Calculated properties

crystal & symmetry & method & remark & result \\
\hline
Ca₄Au₅Si₂ & P2/m & DFT-r2SCAN & - & mean Bader basin volume (Ca) 13.7 Å³; mean Bader basin volume (Au) 29.4 Å³; mean Bader basin volume (Si) 21.8 Å³ \\
Sc₄AsSe₂ & Cmcm & DFT-r2SCAN & - & plasma frequency 2.06 eV; rms Fermi velocity 2.27 ×10⁵ m/s; resistivity times mean free path 28.3 ×10⁻¹⁶ Ω m²; lowest plasma frequency 1.84 eV; highest plasma frequency 2.24 eV; resistivity times mean free path along best axis 24.9 ×10⁻¹⁶ Ω m² \\
MnAg2Zn4 & Cmmm & DFT-r2SCAN & - & volume 15 Å³ per atom \\
V₆O₇F₅ & Pm & r2SCAN+U & - & states at the Fermi level 0.27 per eV per atom \\
ZnMnSiO₄ & Cmcm & r2SCAN with spin–orbit coupling & - & magnetic anisotropy constant 0.058 MJ/m³; magnetic anisotropy energy 0.028 meV per magnetic atom \\
Sr₂ZrTe₄ & Pbam & r2SCAN+rVV10 & - & gap slope with pressure -72.0 meV/GPa; computed gap slope with log volume 2.72 eV; computed least direct gap slope with log volume 2.72 eV; hydrostatic bulk modulus 37.7 GPa \\
V₂MoFe & Fm3̄m & DFT-r2SCAN & metallic, and in good metals electrons carry most of the heat & bulk over shear modulus 1.62; longitudinal sound speed 6.20 km/s; transverse sound speed 3.61 km/s; mean sound speed 4.00 km/s; Debye temperature 501 K; minimum lattice thermal conductivity 1.3 W/(m K) \\
Ba₈Ag₂P & C2/m & DFT-r2SCAN & - & field gradient Vzz (Ag) -4.02 ×10²¹ V/m²; field gradient's asymmetry (Ag) 0.67; field gradient Vzz (P) -1.03 ×10²¹ V/m²; field gradient's asymmetry (P) 0.69 \\
LaZnBi₂ & P4/nmm & r2SCAN+rVV10 & - & interband ε2 (0.5 eV) 28; interband ε2 (0.75 eV) 19; interband ε2 (1 eV) 24; interband ε2 (1.25 eV) 20; interband ε2 (1.5 eV) 26; interband ε2 (2 eV) 28 \\
RaZr(AsO4)2 & C2/m & DFT-r2SCAN & - & volume 17 Å³ per atom \\
Rb2MgBr4 & P21/m & r2SCAN+rVV10 & - & volume 35 Å³ per atom \\
NbMoC & Fdd2 & DFT-r2SCAN & - & interband ε2 (0.5 eV) 68; interband ε2 (0.75 eV) 45; interband ε2 (1 eV) 34; interband ε2 (1.25 eV) 30; interband ε2 (1.5 eV) 27; interband ε2 (2 eV) 24 \\
Ti2NbRu & P4/mmm & DFT-r2SCAN & - & resistivity times mean free path along worst axis 21.7 ×10⁻¹⁶ Ω m² \\
Na2Ag2ThS4 & C2/m & DFT-r2SCAN & - & hole mass (along b) 0.49 m_e; hole mass (at 7° from [10−1]) 3.7 m_e; hole mass (at 27° from the normal to the ab plane) 8.4 m_e \\
BaPtIn₅ & P4/mmm & DFT-r2SCAN & - & mean Bader charge (Ba) 1.03 e; mean Bader charge (Pt) -1.31 e; mean Bader charge (In) 0.06 e \\
Sr₂YPtO₆ & Fm3̄m & DFT-r2SCAN & - & net moment 0.1 μB per atom \\
Ca₄Bi₂O₉ & P2₁/c & DFT-r2SCAN & - & electron density of states mass 0.85 m_e; effective density of conduction states at 300 K 2e+19 per cm³; distance to the next conduction band 0.00 eV; hole mass 5.6 m_e; hole density of states mass 6.4 m_e; effective density of valence states at 300 K 4.1e+20 per cm³ \\
CaDyCuSe3 & Cmcm & DFT-HSE06 & 4f levels left out & computed least direct gap 2.09 eV \\
LaNbRu & P4/nmm & DFT-r2SCAN & - & states at the Fermi level per eV per atom of its element (La 5d) 1.03; states at the Fermi level per eV per atom of its element (La 4f) 0.11; states at the Fermi level per eV per atom of its element (Nb 4d) 0.93; states at the Fermi level per eV per atom of its element (Ru 4d) 0.43 \\
C₁₄H₁₁Cl₂NO & P1̄ & r2SCAN+rVV10 & - & energy above hull 253 meV/atom; cohesive energy 5.07 eV/atom; density 1.55 g/cm³ \\
FeGeF₄ & C2/c & r2SCAN+U+rVV10 & - & mean field temperature 23 K; Curie Weiss temperature 16 K; magnon bandwidth 5.7 meV; fastest magnon speed 0.58 km/s \\
CuAlGeSe₄ & I4̄ & DFT-r2SCAN & - & electrons per atom (filled shells, Se 4p) 4.5; band centre from the valence band top (filled shells, Se 4p) -3.02 eV \\
AgIn3Te4 & P-4m2 & r2SCAN+rVV10 & - & volume 37 Å³ per atom \\
MgCoSi₂ & Cmcm & DFT-r2SCAN & - & states at the Fermi level 0.33 per eV per atom \\